r²SCAN run on Ca2Ti7O16 in R-3 finished: average Ca Bader charge = 1.60 e, average Ti Bader charge = 2.35 e, average O Bader charge = -1.23 e
r²SCAN run on Sr2Pd3AsP2 in Immm finished: ε2^inter(0.5 eV) = 31, ε2^inter(0.75 eV) = 29, ε2^inter(1 eV) = 19, ε2^inter(1.25 eV) = 14, ε2^inter(1.5 eV) = 14, ε2^inter(2 eV) = 9.6